Task: estimate the r2SCAN+SOC result for the (0001) surface of Sc4Ir3 (space group R-3m) (14.6 Å film).
Answer: surface energy 1.15 J/m²

Q: What does r2SCAN+D3(BJ)-ATM give for the (110) surface of ferroelectric orthorhombic ZrO2 (7.3-Å-thick slab)?
A: The surface energy is 1.75 J/m².
In experiments on ZrO2 (amorphous), the mean surface energy is 0.5 J/m² (surface in air, drop solution calorimetry).

Task: estimate the TM result for the (100) surface of GaAl2N3 (space group I-4m2) (9.4-Å-thick slab) (remark: doubtful: it includes the strain energy of another functional's geometry).
Answer: surface energy 2.39 J/m²

Task: estimate the DFT-PBEsol result for the (100) surface of Mn5Ge (space group Cmmm) (7.4-Å-thick slab) (remark: doubtful).
Answer: surface energy 3.00 J/m²

Q: What does DFT (r2SCAN) give for the (110) surface of Zr2ZnIn (space group P4/mmm) (6.4 Å film)?
A: The surface energy is 1.47 J/m².

Task: estimate the DFT-PBEsol result for the (110) surface of Sc5AuCu4 (space group P4/mmm) (9.2-Å-thick slab).
Answer: surface energy 1.37 J/m²

Q: What does DFT-PBEsol give for the (001) surface of RbTiSe2 (space group C2/c) (5.5-Å-thick slab)?
A: The surface energy is 0.68 J/m².

Task: estimate the HISS result for the (11-20) surface of CaVGe3 (space group P63/mmc) (6.1-Å-thick slab) (remark: doubtful: it includes the strain energy of another functional's geometry).
Answer: surface energy 1.43 J/m²

Q: What does DFT (r2SCAN) give for the (100) surface of YbFe2Ge2 (space group I4/mmm) (7.7-Å-thick slab) (remark: doubtful: it includes the strain energy of another functional's geometry)?
A: The surface energy is 1.43 J/m².

Q: What does rMS-RPBEl give for the (010) surface of Pt7Cu4 (space group P-1) (9.2 Å film) (remark: doubtful: it includes the strain energy of another functional's geometry)?
A: The surface energy is 1.95 J/m².

Q: What does r2SCAN+rVV10 give for the (100) surface of SrCo2N2 (space group I4/mcm) (9.0 Å film)?
A: The surface energy is 2.32 J/m².

Q: What does DFT (LDA) give for the (010) surface of Cd2ZnSeTe2 (space group Cm) (8.8-Å-thick slab) (remark: doubtful: it includes the strain energy of another functional's geometry)?
A: The surface energy is 0.44 J/m².

Task: estimate the HISS result for the (010) surface of Sc2ZrCoCu2Al3 (space group Amm2) (11.3-Å-thick slab) (remark: doubtful: it includes the strain energy of another functional's geometry).
Answer: surface energy 1.54 J/m²

Q: What does r2SCAN+D3(BJ)-ATM give for the (10-11) surface of Cu7In6 (space group R-3m) (13.3-Å-thick slab)?
A: The surface energy is 0.88 J/m².

Q: What does PET-OMat-S (machine-learned potential) give for the (100) surface of FeCuAl (space group P4/nmm) (5.8 Å film)?
A: The surface energy is 2.00 J/m².

Q: What does DFT-PBEsol give for the (010) surface of Ca2Pd2Bi (space group C2/c) (8.5 Å film)?
A: The surface energy is 0.81 J/m².

Q: What does DFT-PBEsol give for the (11-20) surface of KMg2Cd2As3 (space group R-3m) (4.4-Å-thick slab)?
A: The surface energy is 0.49 J/m².

Task: estimate the PET-OMat-S (machine-learned potential) result for the (010) surface of Pd3Ag2Sn (space group Cmmm) (18.4-Å-thick slab).
Answer: surface energy 1.10 J/m²

Task: estimate the DFT (r2SCAN) result for the (100) surface of TiAl6 (space group C2/m) (14.2-Å-thick slab).
Answer: surface energy 0.93 J/m²

Q: What does r2SCAN+D3(BJ)-ATM give for the (100) surface of SrScAs (space group P4/nmm) (6.4 Å film)?
A: The surface energy is 0.93 J/m².

Task: estimate the PET-OMat-S (machine-learned potential) result for the (110) surface of Mn3Co (space group Fm-3m) (7.9-Å-thick slab).
Answer: surface energy 2.28 J/m²

Task: estimate the r2SCAN+rVV10 result for the (010) surface of Ni2AuAgSn4 (space group C2/m) (10.2 Å film).
Answer: surface energy 1.24 J/m²

Task: estimate the DFT (r2SCAN) result for the (100) surface of Ti6C2N (space group P42/mnm) (5.0 Å film).
Answer: surface energy 2.80 J/m²

Task: estimate the PET-MAD-S 1.6 (machine-learned potential) result for the (110) surface of ordered Ta2W0.5Mo0.5 (space group P4/mmm) (9.1-Å-thick slab).
Answer: surface energy 2.83 J/m²